DFT results

* amorphous hydrogenated silicon carbonitride (a-SiCN:H) containing 39 at.% hydrogen (Si36N22C28H54 model), reaction Si-H + H2S → Si-SH + H2 of one molecule with one Si-H bond, at one 1.5 Å bond picked as typical, with the attacked Si bonded to 1 H, 1 N and 2 C, and the leaving H to 1 Si, in the product: r2SCAN+rVV10 (remark: the glass is a bond-switching model) separation between the Si under attack and the incoming molecule's S 2.18 Å